| formula | symmetry | system | functional | remark | result |
|---|---|---|---|---|---|
| rhombohedral BaTiO3 | R3m | Rh on Ti's site | G0W0 from r2SCAN + r2SCAN relaxation energies | less sure for a partly filled d or f shell; a charge may not be stable; the host's gap is unsure; not converged with the cell's size; not checked against measurements | (0/−) acceptor level above the valence band 1.47 eV |
| tetragonal HfSiO4 (hafnium(IV) silicate) | I41/amd | (La_{Hf} + P_{Si}) complex, in its lowest form at each charge | r2SCAN meta-GGA | its two charges lie on unlike sites or axes; not checked against measurements | (0/2−) transition level above the valence band 5.07 eV; pressure coefficient of ε(0/-2) − EV 22 meV/GPa; pressure coefficient of EC − ε(0/-2) 2 meV/GPa |
| rhombohedral lanthanum aluminum oxide | R-3c | Cr_{Al}, in its lowest form at each charge | r2SCAN meta-GGA | not checked against measurements | (+/0) donor level above the valence band 1.07 eV |
| ferroelectric lithium metaniobate | - | Au_{Li} | r2SCAN with HSE06 band edges | spin-orbit coupling matters here, and is left out; less sure for a partly filled d or f shell; the host's gap is unsure | (2+/0) transition level above the valence band 2.46 eV; (2+/0) transition level below the conduction band 2.58 eV |